a single Ir adatom on Si(100)-(2×1), with one Cl on each dimer atom, including any reaction with the surface by GGA-PBEsol (remark: the same calculation in r2SCAN+rVV10 missed its lab check; an atom lies within the surface; it reacts with the surface, and a lower structure may well be missing) -> E$_{bind}$ vs. free atom (> 0 if bound) 7.02 eV